Simulation summary

- half-Heusler GdPdBi: DFT (r2SCAN) ΔH_f -1.02 eV per atom
- K2NbP2 (Ibam): DFT-PBEsol ΔH_f -0.48 eV per atom
- ThSbO (C2/m): DFT (r2SCAN) ΔH_f -2.42 eV per atom
- Lu3Hf4Nb3O20 (P-1): r²SCANh ΔH_f -3.58 eV per atom
- CaNiF6 (R-3): DFT (r2SCAN) ΔH_f -2.67 eV per atom
- Gd3BrCl5 (P-3m1): r²SCAN+rVV10 ΔH_f -2.35 eV per atom
- Rb2O (P-3m1): r²SCAN+rVV10 ΔH_f -1.09 eV per atom; vs lab value: Rb2O (Fm-3m): formation enthalpy -339 kJ/mol (298 K)
- HgNiS2 (C2/m): r²SCAN+rVV10 ΔH_f -0.33 eV per atom
- BaNi2Si2 (Cmcm): r²SCAN+rVV10 ΔH_f -0.59 eV per atom
- HgW2Se4 (Pmm2): r²SCAN+rVV10 ΔH_f -0.45 eV per atom
- CeCoAl4 (Pmma): DFT (r2SCAN) ΔH_f -0.49 eV per atom
- scheelite-type AgTcO4 (I41/a): r²SCAN+rVV10 ΔH_f -1.25 eV per atom
- GdAl4 (I4/mmm): DFT (r2SCAN) ΔH_f -0.27 eV per atom
- YSiTe3 (R-3): r²SCAN+rVV10 ΔH_f -0.91 eV per atom
- Mn(OH)Br (C2/m): r²SCAN+rVV10 ΔH_f -1.39 eV per atom
- LiZn4N3 (Imm2): DFT (r2SCAN) ΔH_f -0.07 eV per atom